Simulation summary

Pt5GeP in P4/mmm by r2SCAN meta-GGA => heat of formation -0.30 eV atom⁻¹
(NO2)H2F2(HF2) in C2/m by BSE on r2SCAN => N K-edge XLD 23.346 Mb, redshift of the first nitrogen K-edge peak from the conduction band onset by the Bethe-Salpeter equation 9.5 eV
Na2CdSnS4 in Pc by r2SCAN meta-GGA => high-frequency dielectric constant 4.08, lowest zone-centre optical mode frequency 46 cm-1, frequency of the highest optical mode at the Γ point (LO–TO splitting included) 377 cm-1, average frequency ω_avg of the polar lattice vibrations 176 cm-1
YbZnSi in P-6m2 by r2SCAN meta-GGA (remark: the magnetic order is undecided) => maximum local moment m_max 0.26 μB, magnetization 0.05 T, abs((N_↑ − N_↓)/(N_↑ + N_↓)) at E_F 77 %, lowest energy among non-FM spin configurations, referenced to FM 1 meV per magnetic atom